At the r²SCAN level, Ba3Ti2O7 in Fmm2 (-0.75% uniaxial strain along [010]) shows a volume per atom of 14 Å3/atom.